DFT results

With HSE06, we obtain for tetragonal Re2GaAlSi2 [P4mm] a computed band gap E_g of 0.83 eV.
When HfO2 (P21/c) is measured, the band gap is 5.8 eV (monoclinic). Calculations on m-hafnium oxide with HSE06 yield a computed band gap E_g of 5.72 eV.
Calculations on triclinic BAs3O6 [P1] with HSE06 yield a magnetic moment of 0.00 μB per atom.
Calculations on the (001) facet of orthorhombic NdNiSi2 [Cmcm] (NSP calculation) with r2SCAN yield a specific surface energy of 1.43 J/m^2.
With the study of adsorption in HSE06 (starting from r²SCAN's structures), we obtain for the (111) facet of cubic tricopper arsenide [Pm-3m] (slab: large) an E_ad of S using HSE06 of -0.61 eV.
With r2SCAN, we obtain for Ruddlesden-Popper Sr2HfO4 [I4/mmm] an incompressibility of 133 GPa.
With r2SCAN, we obtain for Ca2La2NiO6(O2) [C2/m] (no spin) a ρ_calc of 5.66 g/cm3 and a cohesive energy of 5.67 eV atom⁻¹.
Calculations on rhombohedral Ti2GeMo(PO4)6 [R3] with r²SCAN+U+rVV10 yield a heat of formation of -2.48 eV atom⁻¹.
Calculations on orthorhombic ZnRh4O8 [Imm2] with HSE06 yield a computed minimum direct band gap of 0.92 eV, a ρ_calc of 6.58 g/cm3 and a formation energy ΔE_cp relative to the most competing phases of 97 meV per atom.
Calculations on Y3Fe3Sc2O12 garnet with r²SCAN+U yield a magnetic moment of 0.00 μB per atom.
Calculations on HfNH [Pnma] with optB86b-vdW yield a volume per atom of 10.5 Å3/atom.
Calculations on Co3Ni2Pd [C2/m] with r2SCAN yield a magnetic moment of 1.24 μB per atom.
With r2SCAN, we obtain for tetragonal Ta2CSe [P4/nmm] a heat of formation of -0.66 eV atom⁻¹.
With r²SCAN+rVV10, we obtain for the (110) surface of In4AsP3 [P-43m] a CBM depth below vacuum (semi-local functional) of 4.34 eV and an ionization potential (semilocal DFT) of 5.31 eV.
Calculations on monoclinic LaBiInGaO6 [Pc] with HSE06 yield a volume per atom of 12.9 Å3/atom.
With r2SCAN, we obtain for rhombohedral Ru3IrSi4 [R3] an incompressibility of 197 GPa.
With r2SCAN, we obtain for the (101) facet of orthorhombic ZrSF2 [Pmma] a specific surface energy of 0.49 J/m^2.
With r2SCAN, we obtain for Fe22GaB6 [F-43m] a maximum local magnetic moment of 3.06 μ_B, a volume magnetization μ_0M of 2.05 T, an absolute value of the spin polarization at E_F of 26 % and an E(lowest non-FM order) − E(FM) of 51 meV per magnetic atom.
Calculations on CsNaBa2Hg2Te2Se2F2 [Cm] with r²SCAN+rVV10 yield a ρ_calc of 5.96 g/cm3 and a cohesive energy of 3.53 eV atom⁻¹.
With HSE06, we obtain for tetragonal Sr2Al2S5 [P41212] a volume per atom of 26.1 Å3/atom.
With r2SCAN, we obtain for tetragonal CdS2 [P-421m] a volume per atom of 22.4 Å3/atom.
With r2SCAN, we obtain for monoclinic SmZr2N3 [C2/m] an incompressibility of 223 GPa.
With the study of adsorption in HSE06 (starting from r²SCAN's structures), we obtain for the (010) facet of orthorhombic CaCdHf2O6 [Pmc21] an E_ad of F using HSE06 of 0.78 eV.
With the study of a defect in DD-RSH-CAM (with r²SCAN+rVV10's lattice and size correction), we obtain for interstitial H in NaHgAs7O18 [R3m] an interstitial H donor level below the CBM (DD-RSH-CAM) of 1.31 eV, an E_A − E_VBM of the defect (DD-RSH-CAM) of 3.97 eV, a DD-RSH-CAM energy separation between the deepest defect level and the nearer of the VBM and CBM of 1.31 eV and a DD-RSH-CAM formation energy of H_i⁺ at the VBM referenced to H2 gas of -2.46 eV.
Calculations on cubic zinc peroxide [Pa-3] with r2SCAN yield a volume per atom of 9.6 Å3/atom.
Calculations on cubic Be10Ge3Te16 [P-43n] with r²SCAN+rVV10 yield an incompressibility of 46 GPa.
Calculations on cubic La3Bi5O12 [I-43m] with r²SCAN+U yield a shear modulus μ of 35 GPa and an E-modulus of 87 GPa.
Calculations on orthorhombic iron(II) nitrate [Pbca] with r²SCAN+U+rVV10 yield a computed band gap E_g of 2.37 eV.
Calculations on Zn9O8(OH)F [Pnma] with HSE06+D3 yield a volume per atom of 11.2 Å3/atom.
With r2SCAN, we obtain for a neutral vacancy on the Si sublattice in tetragonal Si39C41 [P-42m] (under silicon-rich conditions) an E_f of 5.20 eV.
With HSEsol, we obtain for monoclinic Al31Bi2Sb15As16 [C2] a computed band gap E_g of 0.53 eV.
With HSE06, we obtain for InAlO3 [R-3] a computed minimum direct band gap of 4.61 eV and a ρ_calc of 6.03 g/cm3.